Simulation summary

HSE06 predicts that the Zn-Zn pair (ZnAl–ZnAl) in alpha-aluminum(III) oxide [R-3c] (lowest formation energy configuration for each q) (remark: the supercell may bias an open shell's anisotropy; not checked against measurements) has an algebraically smallest eigenvalue of Pij, the elastic dipole tensor, in the -1 charge state with EF at the valence-band edge (positive if the crystal expands) of 8.6 eV, an elastic dipole P_mid (intermediate eigenvalue, positive for outward expansion of the crystal), charge -1, EF = VBM of 18.5 eV and a highest elastic dipole principal value for the defect with charge -1, Fermi level at the top of the valence band (expansion positive) of 22.2 eV.

r2SCAN predicts that cubic elemental ruthenium [Fm-3m] (fully relaxed (111)[11-2] shear deformation) has a shear modulus G at small strain of 153 GPa.

HSE06 on r2SCAN geometries gives Cr_i at the core of the vacancy-type Frank partial dislocation in cubic elemental silicon [Fd-3m] (Burgers vector 1/3⟨111⟩, line along ⟨110⟩, fault plane (111), core structure: 5/7 ring, with every atom fourfold, one defect per 15.4 Å of line) (remark: the same calculation in r2SCAN missed its lab check) a binding energy to the dislocation in charge state +1 (positive = attractive) of 0.49 eV.

r2SCAN+rVV10 predicts that the band of the Si-O stretch of OH bonded to Si (mixed with the bend of OH bonded to Si; motion of the slab's own bonds; the higher in wavenumber of 2 such; 3 modes per cell) on Si0.5Ge0.5(100) dimer row with OH on Si and H on Ge in every dimer, alternating side to side (1.2 nm² supercell) (remark: one random arrangement of the alloy) has an average length of the stretching bonds of 1.660 Å, a bond-projected interatomic force constant in Cartesian coordinates of 24.3 eV/Å² and a weight of the assigned motion in the band of 45 %.

rev-vdW-DF2 gives the reaction Sc(Me-amd)2* + H* → Sc(Me-amd)* + HMe-amd* on Sc/Si-terminated ScSi(010) (axes c < a < b) (HMe-amd: N,N'-dimethylacetamidine, Me-amd: N,N'-dimethylacetamidinate) (remark: the saddle is only one stage's, and another may be higher; DFT didn't follow the whole path) a length of the breaking Sc-N bond in the transition state of 3.18 Å, a N-H bond length in the transition state (forming bond) of 1.04 Å, an absolute value of the transition-state imaginary frequency, frozen slab of 39 cm⁻¹, a net charge on the adsorbate at the saddle point (Bader partitioning) of -0.88 e and a zero-point vibrational energy correction to the forward reaction barrier of 0.12 eV.

r2SCAN predicts that an In atom (bonded to 6 O; 3.87 Å from the defect) (the higher in coupling of 2 such) at an O vacancy with one H 5.5 Å away (charge +1; as H on metal; the missing O was bonded to 1 In and 2 Ga; the metals nearest to the vacant site are Ga at 1.8 Å, Ga at 2.1 Å, In at 2.3 Å, Ga at 2.8 Å and Ga at 3.3 Å) in a-In–Ga–Zn–O with cation ratio In:Ga:Zn = 2:3:1 (remark: such values missed their lab check, which had only other elements; a learned potential made the glass) has a C_Q(¹¹⁵In) of 233 MHz and an EFG tensor asymmetry of 0.47.

optB86b-vdW on r2SCAN geometries gives interstitial V in Ta4N3 [I4/mmm] (vacancy-ordered rock-salt structure) (remark: not checked against measurements) an E_sol(V) vs. bulk V of 5.94 eV.

PBEsol predicts that Na-doped polar orthorhombic Hf0.5Zr0.5O2 (Pca2₁) with Na on 6.25% of cation sites and charge-compensating vacancies on 4.69% of O sites (0 GPa, Hf15Zr15Na2O61 quasirandom supercell, single configuration, single domain, 1-axis on the long axis, 3-axis on the polarization vector as defined from cubic fluorite) (remark: not checked against measurements) has a piezoelectric strain constant d33 of -1.3 pm/V, a piezoelectric strain constant d31 of 4.4 pm/V, a piezoelectric strain constant d32 of -5.2 pm/V, a piezoelectric strain constant d15 of 3.0 pm/V, a piezoelectric strain constant d24 of 11.8 pm/V and a d33,f piezo coefficient of a clamped thin film (c-axis direction) of -1.82 pm/V.

HSE06 on r2SCAN geometries predicts that an O atom (bonded to 2 In and 2 Zn; 2.97 Å from the defect) at an O vacancy (charge 0; the missing O was bonded to 2 In and 2 Zn; nearest metals Zn at 1.7 Å, In at 2.1 Å, In at 2.1 Å, Zn at 2.7 Å and Zn at 3.3 Å) in indium zinc oxide (amorphous, 1 In per 2 Zn) (remark: such values missed their lab check; a learned potential made the glass; it may ionize in a larger cell) has a ¹⁷O C_Q of 2.46 MHz.

PBEsol at r2SCAN's lattice gives interstitial P in zinc-blende InP [F-43m] (charge 0, Cs symmetry, local vibrational mode: the 3rd highest of 3 found about its light atoms, mostly of atoms other than the defect's P, in a phonon gap) (remark: its lab check passed, but had no case like this) a harmonic mode frequency ω (64-site supercell, Brillouin zone sampled at one point) of 247 cm⁻¹.

RPBE on rescaled rev-vdW-DF2 geometries predicts that upward diffusion of subsurface hydrogen at the Si/Ti-terminated (0001) facet of Ti5Si3 (hydrogen at 2.1 atoms/nm², resurfacing from the most favorable site at most 2.15 Å deep to the most favorable surface site) (remark: not checked against measurements) has an overall barrier height excluding zero-point energy of 0.00 eV.

binary-encounter-Bethe (BEB) theory on Hartree-Fock orbitals with an ωB97M-V threshold predicts that gaseous CoCp(SMe2) (name: (cyclopentadienyl)(dimethyl sulfide)cobalt) (remark: not checked against measurements) has a total electron-impact ionization cross section at 8 eV of 0.344 Å², a total electron-impact ionization cross section at 10 eV of 1.25 Å², a total electron-impact ionization cross section at 12 eV of 2.33 Å², a total electron-impact ionization cross section at 15 eV of 4.34 Å², a total electron-impact ionization cross section at 20 eV of 8.79 Å² and a total electron-impact ionization cross section at 30 eV of 15.8 Å².

r2SCAN-D4/SMD//B3LYP-D4 predicts that Si nitride Si-N scission by HF (Si(NH2)2(OH)-NHSiH3 cluster, aqueous phase) (with 2 extra explicit water molecules and 1 M etchant, via an associative route) (remark: this method missed its lab check) has a ΔG of the reactant complex vs. separated reactants (25 °C) of -13.7 kJ/mol, an activation free energy from the separated reactants to the first transition state (Si–O bond formation) at 25 °C of 9.2 kJ/mol, a ΔG of the first intermediate (adduct) vs. separated reactants at 25 °C of -9.3 kJ/mol, a free energy of intermediate 2 (an adduct) with respect to the isolated reactants at 25 °C of -20.7 kJ/mol, a Gibbs energy ΔG at 25 °C of the third intermediate (an adduct) referenced to infinitely separated reactants of -46.9 kJ/mol and a ΔG‡ of TS4 measured from the separated reactants (Si–F bond-forming step, 25 °C) of -7.2 kJ/mol.

HSE06 on r2SCAN geometries predicts that an In atom (bonded to 7 O; 2.85 Å from the defect) at interstitial H (charge +1; as a hydroxyl; nearest metals In at 2.5 Å, In at 2.5 Å, In at 2.6 Å, In at 2.9 Å and Ga at 3.0 Å) in indium gallium oxide (amorphous, 2 In per 1 Ga) (remark: such values missed their lab check, which had only other elements; a learned potential made the glass) has a C_Q(¹¹⁵In) of -165 MHz.

LAK ΔSCF on r2SCAN geometries predicts that a Ga atom (with a share of the trapped electrons; neighbours O at 1.89, 1.90 and 1.90 Å; nearest metal In at 2.70 Å; 1.47 Å from the defect) at an O vacancy (charge 0; the missing O was bonded to 1 In and 2 Ga; nearest metals Ga at 1.5 Å, In at 1.5 Å, Ga at 2.5 Å, Ga at 3.3 Å and In at 3.4 Å) in amorphous In-Ga oxide (In:Ga = 1:2) (remark: not checked against measurements; a learned potential made the glass) has a Ga 2p XPS binding energy shift vs. the mean over Ga atoms in the defect-free film of -0.64 eV.

HSE06 ΔSCF on r2SCAN geometries predicts that a Ga atom (neighbours O at 1.81, 1.84, 1.86 and 1.90 Å; nearest metal Zn at 3.01 Å) in a-In–Ga–Zn–O with cation ratio In:Ga:Zn = 1:3:6 (no defects, quench #7) (remark: not checked against measurements; a learned potential made the glass) has a Ga 2p XPS binding energy shift vs. the mean over Ga atoms in the defect-free film of 0.09 eV.

HSE06 on r2SCAN+rVV10 geometries gives magnesium and germanium co-doped zinc blende GaN, 16.7 at.% Mg and 16.7 at.% Ge on the cation sublattice (stress-free, Ga32Mg8Ge8N48 SQS supercell, one configuration) (remark: this method missed its lab check) a theoretical band gap Eg (counting any defect levels) of 2.84 eV.

rev-vdW-DF2 gives SiH3N(CH3)2_ad → N(CH3)2_ad + SiH3_ad on Cl-precovered CoSi2(111) (Si-term., 9.0 Cl_ad/nm²) (1.12 nm² surface supercell) (remark: this method missed its lab check on clean surfaces' barriers; the surface itself rearranges; the layer rearranges into a higher form than its reference, and a lower one may exist; may include a further rebuilding of the surface; a lower path may have been missed; no saddle, and the path may rise further) an energy of the highest point on the proposed path relative to the adsorbed reactant of 2.73 eV and an apparent barrier along the proposed path, referenced to the gas-phase reactant of 2.32 eV.

r2SCAN + transition-state theory gives H interstitial in amorphous SnO2 (sample-averaged) (remark: a learned potential made the glass; the activation energy is too high, to judge by measurements on In-Ga-Zn oxides) a lg(D / cm² s⁻¹) at 100 °C for q = +1 of -18.1, a lg(D / cm² s⁻¹) at 200 °C for q = +1 of -14.6, a lg(D / cm² s⁻¹) at 300 °C for q = +1 of -12.4 and a lg(D / cm² s⁻¹) at 400 °C for q = +1 of -10.8.

r2SCAN gives a Ga atom (bonded to 5 O; 3.98 Å from the defect) at an O vacancy (charge 0; the missing O was bonded to 1 In and 2 Ga; nearest metals Ga at 1.5 Å, Ga at 1.7 Å, In at 2.7 Å, Ga at 3.3 Å and Zn at 3.6 Å) in amorphous In-Ga-Zn oxide (In:Ga:Zn = 3:2:1) (remark: not checked against measurements; a learned potential made the glass; with the core hole its sign may differ) an initial-state Ga 1s core-level shift (CLS) from the mean Ga binding energy in the defect-free film of -0.22 eV and a Ga 1s BE shift (initial state only, same atom, defective minus pristine) of 0.08 eV.

rev-vdW-DF2 predicts that the band of the symmetric Mo-Cl stretch of Cl bonded to Mo (one mode per cell) at the reacting site before the step O-MoCl4* + N2H4 → O-MoCl3(NHNH2)* + HCl (earlier: MoCl5 binds at O-H and loses Cl as HCl) on OH-terminated α-cristobalite SiO2(101) with 4.9 single Si-OH groups per nm² (1.6 nm² supercell) (remark: such values missed their lab check in r2SCAN+rVV10) has a harmonic vibrational wavenumber ν̃ of 391 cm⁻¹.

HSE06 ΔSCF on r2SCAN+rVV10 geometries predicts that a surface O atom (bonded to O and 5 La; 3.5 Å below the adsorbate-free surface's top heavy atom) beside reacted ClF3 (split into ClF2 (on La) and F (on La)) on hydroxylated hexagonal La2O3(0001), with 10.0 OH per nm² (coverage 0.83 per nm²) (remark: its lab check passed, but had no case like this; one of several forms of this termination; the surface is metastable, as it has a lower form; the substrate's O line converged slowly; other products may be lower; a little less sure, as it converged slowly) has a ΔBE(O 1s) vs. the substrate peak of 3.15 eV.

harmonic transition-state theory on optB88-vdW//rev-vdW-DF2 gives the reaction Ta(NH2)Cp(CO)2* → Ta(NH2)Cp(CO)* + CO* on N-terminated ε-TaN(10-11) (remark: the same calculation in rev-vdW-DF2 missed its lab check on barriers) a log10 of the forward rate coefficient in s⁻¹ at 200 °C of 9.6, a log10 of the forward rate coefficient in s⁻¹ at 300 °C of 10.2, a log10 of the forward rate coefficient in s⁻¹ at 400 °C of 10.6 and a log10 of the reverse rate constant in s⁻¹ at 300 °C, per site at unit coverages of 6.0.

RPBE ΔSCF on r2SCAN+rVV10 geometries predicts that a C atom (in CH3Ga; bonded to 3 H and Ga) of reacted GaMe3 (split into CH3Ga (on Pt) and 2 × CH3 (on Pt)) on bare (111)-oriented platinum surface (surface coverage 0.94 nm⁻²) (remark: its lab check passed, but had no case like this; other products may be lower) has a binding energy of the C 1s photoemission line (zero at the Fermi level, calibrated using one measured line) of 283.69 eV.